compound, space group, system, functional, remark, result
orthorhombic FeNiB2, Pmc2_1, -1.6% [010] uniaxial strain, GGA-PBEsol, -, strain energy per atom 2.540 meV/atom; applied uniaxial stress (σ > 0 for tension) -6.658 GPa
Si5GeN8, Pm, -, SevenNet-l3i5+D3(BJ) (machine-learned potential), -, cell volume per atom 11 Å³ per atom
monoclinic Ge4S2SeTe, Pm, +1% (001) biaxial strain, rev-vdW-DF2, doubtful, strain energy per atom 1.182 meV/atom
rhombohedral K3Au3Sb2, R-3m, +0.75% [0001] uniaxial strain, PW91, -, calculated energy band gap 1.2 eV
orthorhombic Ga2AsCl, Pmn2_1, -, WC, -, calculated minimum vertical band gap 0.982 eV
Ta2NbMoC2, P3m1, -, PET-OMAD-S (machine-learned potential), without LO-TO splitting, highest optical phonon frequency at Γ 676 1/cm
monoclinic Ge2SiN4, Pm, -, GGA-PBE, -, conduction-band effective mass 0.35 mₑ
GdRh3B, Pm-3m, -3.6% uniaxial strain along [001], r²SCAN, -, DOS within ~0.2 eV of EF 0.488 states/eV per atom; spin polarisation near the Fermi level 14.11 %; maximum local spin moment 6.830 Bohr magnetons